Calculated properties

## orthorhombic copper tin telluride Cu₂SnTe₃ [Imm2], (100)-oriented surface, d_slab = 8.6 Å
TASK results
N(E) within ~0.2 eV of E_F: 0.529 states/eV per atom

## orthorhombic SnGeSi₁₀ [Pmm2], substitutional In impurity at the Sn site, 1/4 substitution
r2SCAN results
computed ε(lowest unoccupied) − ε(highest occupied): 0.000 eV

## orthorhombic tin germanide SnGe₂ [Cmcm]
PET-OMat-S (machine-learned potential) results
cell volume per atom: 27.9 Å^3/atom

## monoclinic SrSbS₂I [P2₁/m], (110)-oriented surface, d_slab = 4.2 Å
HISS results
computed band gap E_g: 3.37 eV